At the r2SCAN level, D019 Al3Y in No. 194 shows a median phonon energy weighted by contribution to the resistivity at 77 K of 17 meV.
According to r2SCAN, Ni4Ti3Zn in No. 166 has a median phonon energy weighted by contribution to the resistivity at 77 K of 8.9 meV.
At the r2SCAN level, CHf2Tl in No. 194 shows a median phonon energy weighted by contribution to the resistivity at 77 K of 13 meV.
At the PBEsol with spin–orbit coupling level, AuCuNiZn in No. 47 shows a median phonon energy weighted by contribution to the resistivity at 77 K of 12 meV.
According to r2SCAN, Cu7Ge in No. 225 has a median phonon energy weighted by contribution to the resistivity at 77 K of 15 meV.
According to r2SCAN, OsZr in No. 221 has a median phonon energy weighted by contribution to the resistivity at 77 K of 18 meV.
At the r2SCAN level, Au2InNd in No. 225 shows a median phonon energy weighted by contribution to the resistivity at 77 K of 3.1 meV.
At the r2SCAN level, InLa2Rh2 in No. 127 shows a median phonon energy weighted by contribution to the resistivity at 77 K of 7.2 meV.
At the r2SCAN level, InPrRh in No. 189 shows a median phonon energy weighted by contribution to the resistivity at 77 K of 9.4 meV.
According to PBEsol with spin–orbit coupling, PdPt2Zn3 in No. 123 has a median phonon energy weighted by contribution to the resistivity at 77 K of 11 meV.
At the PBEsol with spin–orbit coupling level, C49 Ge2Hf shows a median phonon energy weighted by contribution to the resistivity at 77 K of 14 meV.
At the r2SCAN level, AlGaHfZn in No. 47 shows a median phonon energy weighted by contribution to the resistivity at 77 K of 15 meV.